Calculations on Ag2Ga2SeS3 [C2] (temperature: 400) with DFT-r2SCAN yield a largest principal value of the r2SCAN BTE lattice thermal conductivity tensor at 400 K of 0.66 W/m·K, a Tr(κ_L)/3 of the isotopically pure material at 400 K (BTE, r2SCAN functional) of 0.61 W/m·K, a four-phonon scattering fraction for heat-carrying modes at 400 K from the Boltzmann transport equation with r2SCAN of 33.4 %, a mean free path above which phonons carry half of the heat at 400 K (Boltzmann transport, r²SCAN) of 4.8 nm, an aa component of the lattice thermal conductivity tensor at 400 K (BTE with r2SCAN force constants) of 0.56 W/m·K and a r2SCAN lattice thermal conductivity κ_L in the b direction at 400 K from the phonon Boltzmann equation of 0.61 W/m·K.